Calculated properties

crystal & space group & case & functional & isotropic ¹⁴N hyperfine coupling a [MHz] & axial ¹⁴N hyperfine coupling b (A∥ = a + 2b) [MHz] & net spin on the atom (in its Voronoi cell) [electrons] \\
\hline
wurtzite aluminum nitride & P6$_{3}$mc & O–Li defect pair (O$_\text{N}$–Li$_\text{Al}$), charge 0, spin 1/2, about Cs symmetry, nucleus: N with 3 Al at 1.82 to 1.85 Å and 1 Li at 1.92 Å, 3.31 Å from the atom with the most spin, mean of 2 alike & DD-PBE0 on HSE06 geometries & 3.59 & 2.35 & 0.043 \\